Simulation summary

When C₂HgN₂ [I4̄2d] (at 1 GPa) is calculated with HSE06+D3(BJ), the min. optical phonon freq. at Γ (imag. as negative) is 40.43 cm⁻¹.
When PbTa₂ [I4/mmm] (-3.6% equibiaxial strain in (110)) is calculated with r2SCAN, the min. optical phonon freq. at Γ (imag. as negative) is 114.9 cm⁻¹.
When NiAs-type scandium monotelluride (uniaxial [112̄0] strain of +3%) is calculated with HSE06, the min. optical phonon freq. at Γ (imag. as negative) is 119.3 cm⁻¹.
We ran WC on InOsMoLi [F4̄3m] and found that its min. optical phonon freq. at Γ (imag. as negative) is 155.6 cm⁻¹.
We ran r2SCAN on AuCuTlRbI₄ [C2] and found that its min. optical phonon freq. at Γ (imag. as negative) is 19.46 cm⁻¹.
When YLaAg₂Se₄ [P2/m] is calculated with MACE-MPA-0 (machine-learned potential), the min. optical phonon freq. at Γ (imag. as negative) is 13.45 cm⁻¹.
We ran PET-OMat-S (machine-learned potential) on InScMgSi [Pmmm] and found that its min. optical phonon freq. at Γ (imag. as negative) is 128.2 cm⁻¹.
When VBaN₃ [Cmcm] (at 8 GPa) is calculated with r2SCAN, the min. optical phonon freq. at Γ (imag. as negative) is -398.0 cm⁻¹.
When Na₂Rb₄PAs [P6̄m2] (cell parameters taken from K₄Na₂PAs) is calculated with PBEsol, the min. optical phonon freq. at Γ (imag. as negative) is 52.77 cm⁻¹.
We ran EAM (force field) on AuAg [Pmma] and found that its min. optical phonon freq. at Γ (imag. as negative) is 50.96 cm⁻¹.
When NiLiCsF₆ [P312] is calculated with PET-OMAD-S (machine-learned potential), the min. optical phonon freq. at Γ (imag. as negative) is 51.70 cm⁻¹.
We ran HSE06 on Ta3Sb2 [R-3m] and found that its min. optical phonon freq. at Γ (imag. as negative) is 38.36 cm⁻¹.
We ran HSE06 on CoY [Cmcm] (cell parameters taken from YGe) (remark: doubtful) and found that its min. optical phonon freq. at Γ (imag. as negative) is -43.89 cm⁻¹.
We ran PBEsol on InAu₂Mg₃ [P4/mmm] and found that its min. optical phonon freq. at Γ (imag. as negative) is 52.78 cm⁻¹, its 300 K lattice-scattering resistivity in the basal plane is 7.019 μΩ·cm, its 300 K lattice-scattering resistivity along c is 8.769 μΩ·cm, its electron-phonon coupling parameter is 0.439 and its electron MFP at 300 K is 12.98 nm.
We ran r2SCAN on TiSi₃C₄ [R3m] and found that its min. optical phonon freq. at Γ (imag. as negative) is 117.6 cm⁻¹, its orientation-averaged phonon thermal conductivity at 300 K is 136.1 W m-1 K-1, its in-plane (⊥ c) lattice thermal conductivity at 300 K is 181.2 W m-1 K-1 and its directionally averaged lattice thermal conductivity at 300 K without isotope scattering is 155.2 W m-1 K-1.
We ran HSE06 on manganese aluminum (MnAl) [P4/mmm] (remark: doubtful) and found that its min. optical phonon freq. at Γ (imag. as negative) is 280.0 cm⁻¹.